Pb2InNpBr8 [P2/m] by hybrid DFT (HSE06) → calculated E$_g$^dir 2.95 eV
KTb2CuS4 [Cmcm] by hybrid DFT (HSE06) (remark: 4f levels left out) → calculated E$_g$^dir 2.04 eV
Tl$_3$AsSe$_4$ [Pnma] by hybrid DFT (HSE06) → calculated E$_g$^dir 1.39 eV, calculated band gap with SOC 1.25 eV, calculated smallest direct gap including spin–orbit coupling (SOC) 1.33 eV
Ba$_2$PdBr$_6$ [P2$_1$/c] by hybrid DFT (HSE06) → calculated E$_g$^dir 2.33 eV, calculated band gap with SOC 2.30 eV
Nd$_3$Au$_3$Bi$_4$ [I$\bar{4}$3d] by hybrid DFT (HSE06) (remark: 4f levels left out) → calculated E$_g$^dir 0.81 eV
C18H20CuN6O14 [P-1] by hybrid DFT (HSE06) → calculated E$_g$^dir 3.04 eV
Rb2CeBr4F2 [C2/m] by r2SCAN+rVV10 → calculated E$_g$^dir 1.22 eV
Pa2ZrSe6 [C2/m] by hybrid DFT (HSE06) → calculated E$_g$^dir 1.32 eV
AgVS$_2$ [C2/m] by hybrid DFT (HSE06) → calculated E$_g$^dir 1.20 eV
Y$_6$MnSi$_2$S$_{14}$ [P3] by hybrid DFT (HSE06) → calculated E$_g$^dir 2.61 eV
Ba$_2$CrUO$_6$ [Fm$\bar{3}$m] by hybrid DFT (HSE06) → calculated E$_g$^dir 3.84 eV
Ba$_2$ZnAlF$_9$ [Pnma] by hybrid DFT (HSE06) → calculated E$_g$^dir 8.36 eV, calculated band gap with SOC 8.34 eV
GaIrS$_3$ [P2$_1$/m] by hybrid DFT (HSE06) → calculated E$_g$^dir 2.22 eV, calculated band gap with SOC 1.92 eV, calculated smallest direct gap including spin–orbit coupling (SOC) 2.25 eV
CaTiV(PO$_4$)$_3$ [Cc] by hybrid DFT (HSE06) → calculated E$_g$^dir 2.62 eV
C15H9Br3N2O2 [P1] by hybrid DFT (HSE06) → calculated E$_g$^dir 4.05 eV, calculated band gap with SOC 4.02 eV
InCrCl$_6$ [C2] by r2SCAN+U+rVV10 → calculated E$_g$^dir 3.04 eV